the transition state of the gas-phase reaction Ru(C2H5)Cp(CO) + B(OH)(OSiH3)2 → RuH(OB(OSiH3)2)(C2H5)Cp(CO) (singlet path; second reactant: a molecular model of boron's hydroxyl; surface modeled: silica) was studied in ωB97X-D3(BJ), where its magnitude of the imaginary frequency equals 1109 cm-1 and its total Hirshfeld charge on the first reactant's atoms equals 0.26 e.
the transition state of the gas-phase addition MoO2Br2 + HCl → MoO(OH)Br2Cl (singlet path) was studied in ωB97X-D3(BJ), where its magnitude of the imaginary frequency equals 915 cm-1 and its total Hirshfeld charge on the first reactant's atoms equals 0.17 e.